We ran r²SCAN on Cs2 F4 K1 Tl1 (#8) and found that its electron band mass is 0.79 mₑ.
We ran PBEsol+D3(BJ) on Al2PBi (Pmc21) (remark: doubtful: the gap is so narrow that the bands may be inverted) and found that its electron band mass is 0.12 mₑ.
When ZnSiN2 (I-42d) is calculated with WC, the electron band mass is 0.35 mₑ.
When Ca1 Cr4 Mn1 Se8 (#216) is calculated with r²SCAN, the electron band mass is 0.38 mₑ.